DFT results

crystal	space group	theory	remark	result	experiment
CrSnAsO6	P42nm, #102	r²SCAN+U	-	electron DOS mass m_de 0.37 m_e; 300 K effective density of conduction-band states N_C 5.6e+18 per cm³; separation between the lowest conduction band and the next one of the same spin 0.81 eV; effective mass (holes) 12 m_e; hole density-of-states effective mass 10 m_e; effective valence band density of states (300 K) 8.4e+20 per cm³	-
Y2PtAg	Amm2, #38	r²SCAN	metallic, and in good metals electrons carry most of the heat	electron thermal conductivity k_e at 300 K (WF law) 36 W/m·K; Pugh's ratio B/G 3.26; longitudinal sound velocity v_L 3.82 km/s; transverse sound velocity 1.78 km/s; v_m 2.01 km/s; Debye characteristic temperature 209 K; minimum lattice thermal conductivity κ_min 0.50 W/m·K	-
Mg2B2O5	P-1	r²SCAN	-	modulus of elasticity in shear 66.4 GPa; elastic modulus (E) 170 GPa; Poisson ratio 0.28; density 2.92 g/cc; B 121 GPa; universal elastic anisotropy (A_U) 1.5	density 2.92 g/cm³ (triclinic); Mg2B2O5 (phase not stated): Young's modulus 264.6 GPa (single crystal, whisker, along whisker axis)
WMoC2	Imm2	r²SCAN	-	ε_1 at 633 nm 14; imaginary relative permittivity (2nk) at 633 nm 20	-